First-principles data

Within GLLB-SC, MoSeTe (space group P-6m2) ((0001) biaxial strain, ε = -0.75%) is found to have a computed direct gap Eg,dir of 0.920 eV.
Within DFT-HSE06, SnSiO4 (space group Cmmm) ((010) biaxial strain, ε = +1%) is found to have a computed direct gap Eg,dir of 3.417 eV.
Sr2HfZrO6 (space group P4/mmm) (on the lattice of Ba2HfZrO6) was studied in HSE06@PBE, where its computed direct gap Eg,dir equals 5.268 eV.
Within DFT-r2SCAN, SnGeSi2O8 (space group C2) (+2% equibiaxial strain in (010), other strain components zero) is found to have a computed direct gap Eg,dir of 4.121 eV.
Mg2Zn2Si4P3N5 (space group P1) was studied in DFT-HSE06, where its computed direct gap Eg,dir equals 2.817 eV.
Within MS2, Cs2K3NaO2Te (space group P-4m2) is found to have a computed direct gap Eg,dir of 0.392 eV.
Y3AlO6 (space group R3) (+1.6% equibiaxial strain in (0001), other strain components zero) was studied in DFT-PBEsol, where its computed direct gap Eg,dir equals 4.360 eV.
In experiments on AlAs (F-43m), the smallest direct gap is 3.01 eV (300 K). SC16 AlAs was studied in RPBE, where its computed direct gap Eg,dir equals 0.320 eV.